Computed values

With PBEsol, we obtain for Cu₄LiNa₃O₄ in Imm2, #44 (remark: doubtful: the cell and its end members may not have kept one structure) an energy of mixing from LiCuO and NaCuO in the I4/mmm structure of 31.33 meV/atom.